We ran SCAN on AgCu (space group Pmma) (remark: doubtful: it includes the strain energy of another functional's geometry) and found that its energy of mixing from Ag and Cu in the P63/mmc structure is 107.5 meV/atom. When CuAg3 (space group P63/mmc) is calculated with EAM (force field), the energy of mixing from Ag and Cu in the P63/mmc structure is 83.51 meV/atom.